| crystal | symmetry | case | functional | remark | result |
|---|---|---|---|---|---|
| barium lead tin oxide BaPbSn<sub>2</sub>O<sub>6</sub> | Amm2, #38 | (001)-plane biaxial strain: +1% | HSE06@PBE | - | calculated bandgap energy 2.05 eV |
| scandium gallium nitride ScGaN<sub>2</sub> | P3m1, #156 | (11-20)-plane biaxial strain: +3% | MACE-MPA-0 (machine-learned potential) | - | strain energy E<sub>s</sub> 14.09 meV atom⁻¹; average in-plane stress (σ<sub>xx</sub> + σ<sub>yy</sub>)/2 (tensile > 0) 5.825 GPa |
| Ta-W-Mo compound TaWMo | Fmm2, #42 | uniaxial [100] strain of +3% | DFT-PBE | - | DOS within ~0.2 eV of E<sub>F</sub> 0.504 states/eV per atom; mean magnitude of the group velocity on the Fermi surface 7.093 10⁵ m/s; strain energy E<sub>s</sub> 14.36 meV atom⁻¹; stress along the uniaxial loading direction (positive for tension) 8.912 GPa |
| chromium lead oxide Cr<sub>7</sub>PbO<sub>12</sub> | R-3, #148 | - | PBE+U | - | formation energy per atom -2.09 eV per atom |
| titanium niobium nitride Ti<sub>2</sub>NbN<sub>3</sub> | Immm, #71 | uniaxial [100] strain of -0.75% | PET-OMat-S (machine-learned potential) | - | strain energy E<sub>s</sub> 0.584 meV atom⁻¹; stress along the uniaxial loading direction (positive for tension) -2.485 GPa |
| SrFe2O3 | Cmmm | - | DFT-PBEsol | - | total magnetic moment per atom 0.95 Bohr magnetons per atom |
| iron monoantimonide | P6<sub>3</sub>/mmc, #194 | - | DFT-PBE | doubtful | volume per atom 17.1 Å³ per atom |
| Ge<sub>7</sub>C<sub>5</sub> | R3, #146 | - | PET-OMat-S (machine-learned potential) | - | minimum optical phonon frequency ω<sub>min</sub> at the Γ point (imaginary modes negative) 106.1 cm⁻¹ |